{"formula": "wurtzite ZnO", "sg": "P63mc", "case": "C on O's site, net spin 2 μB at charge 0 and 1 μB at charge -1", "xc": "HSE", "remark": "such values missed their lab check", "relaxation energy (charge 0, from the geometry of charge -1) [eV]": 0.73, "Huang Rhys factor (charge 0, from the geometry of charge -1)": 25, "effective phonon energy (charge 0, along the 0/-1 configuration coordinate) [meV]": 23, "relaxation energy (charge -1, from the geometry of charge 0) [eV]": 0.72, "Huang Rhys factor (charge -1, from the geometry of charge 0)": 24, "effective phonon energy (charge -1, along the 0/-1 configuration coordinate) [meV]": 24}
{"formula": "diamond cubic Si", "sg": "Fd-3m", "case": "Pt on Si's site next to interstitial O, net spin 0 μB at charge 0 and 1 μB at charge -1", "xc": "HISS", "remark": "such values missed their lab check", "relaxation energy (charge 0, from the geometry of charge -1) [eV]": 0.14, "Huang Rhys factor (charge 0, from the geometry of charge -1)": 6.8, "effective phonon energy (charge 0, along the 0/-1 configuration coordinate) [meV]": 20, "relaxation energy (charge -1, from the geometry of charge 0) [eV]": 0.13, "Huang Rhys factor (charge -1, from the geometry of charge 0)": 6.8, "effective phonon energy (charge -1, along the 0/-1 configuration coordinate) [meV]": 19}
{"formula": "monoclinic gallia", "case": "V_Ga–N_O center, Ga site: 4-fold O coordination, mean distance 1.84 Å, O site: 3-fold Ga coordination, mean distance 1.87 Å, net moment 1 μB (q = -1) and 0 μB (q = -2), metastable geometry for q = -1", "xc": "HSE", "remark": "one charge is never the lowest (negative U); such values missed their lab check", "relaxation energy (charge -1, from the geometry of charge -2) [eV]": 1.47, "Huang Rhys factor (charge -1, from the geometry of charge -2)": 44, "effective phonon energy (charge -1, along the -1/-2 configuration coordinate) [meV]": 29, "relaxation energy (charge -2, from the geometry of charge -1) [eV]": 1.79, "Huang Rhys factor (charge -2, from the geometry of charge -1)": 46, "effective phonon energy (charge -2, along the -1/-2 configuration coordinate) [meV]": 35}
{"formula": "hexagonal lanthanum(III) oxide", "case": "Ti_La defect, net spin moment: 1 μB for charge +2, 0 μB for charge +1", "xc": "DD-r2SCAN", "remark": "such values missed their lab check", "relaxation energy (charge +2, from the geometry of charge +1) [eV]": 1.06, "Huang Rhys factor (charge +2, from the geometry of charge +1)": 38, "effective phonon energy (charge +2, along the +2/+1 configuration coordinate) [meV]": 23, "relaxation energy (charge +1, from the geometry of charge +2) [eV]": 1.18, "Huang Rhys factor (charge +1, from the geometry of charge +2)": 39, "effective phonon energy (charge +1, along the +2/+1 configuration coordinate) [meV]": 25}